Simulation summary

clean GaN(10-10), reaction Zn(C2H5)2(g) → ZnC2H5* + C2H5* (dissociative adsorption; ZnC2H5 goes to the N atom and C2H5 to the Ga atom) at two top atoms that face each other across a trough (bare Ga and bare N), 1.32 nm² cell
functional: r²SCAN+rVV10
Zn-N bond length of the newly formed bond in the product: 1.90 Å
C-Ga bond length of the newly formed bond in the product: 1.99 Å